Q: What does r2SCAN on HSE06 geometries give for the Ruᵢ defect in elemental silicon-I (charge -1, spin 1/2, about D2d symmetry, nucleus: Si with 4 Si at 2.31 to 2.35 Å, 4.75 Å from the atom with the most spin, mean of 4 alike)?
A: The site spin magnetisation (Voronoi-cell integration) is -0.001 electrons.